Calculated properties

| compound | symmetry | method | result |
|---|---|---|---|
| tetragonal La$_{2}$Rh$_{3}$IrSi$_{4}$ | P$\bar{4}$m2, no. 115 | r2SCAN | average QTAIM atomic volume of La 19.7 Å³; average QTAIM atomic volume of Rh 20.0 Å³; average QTAIM atomic volume of Ir 22.4 Å³; average QTAIM atomic volume of Si 13.4 Å³ |
| monoclinic KHIF | Cm, no. 8 | r2SCAN shifted to the HSE06 gap with spin–orbit coupling | refractive index at 589 nm at 34° to the c axis 1.70; index of refraction along b at a wavelength of 589 nm 1.70; n (λ = 589 nm, E at 37° to a) 1.81 |
| NaLi2Nb3N6 | C2/m | r2SCAN | m$_{e}$*[010] 0.54 m0; electron effective mass along a direction 23° from [101] 0.57 m0; electron effective mass along a direction 18° from [10$\bar{1}$] 1.0 m0 |
| Er6MnTe2 | P-62m | r2SCAN+rVV10 | plasma frequency 1.79 eV; rms electron group velocity at E$_{F}$ 2.55 ×10⁵ m/s; resistivity–mean free path product (ρλ) 45.9 ×10⁻¹⁶ Ω m²; smallest intraband plasma frequency 1.50 eV; highest plasma frequency ω$_{p}$ in any direction 2.27 eV; ρ$_{0λ}$ along the best axis 30.4 ×10⁻¹⁶ Ω m² |